r2SCAN+rVV10 gives reconstructed hydroxylated hexagonal La2O3(0001) (OH-terminated) with 5.0 OH/nm² replaced by F (surface area of 1.20 nm² per cell) (remark: from a provisional projection) a mean ICOHP per F–La bond, added F with 3 La neighbours of -2.70 eV and an ICOBI-derived mean bond order of F–La bonds formed by added F having 3 La in the first coordination shell of 0.30.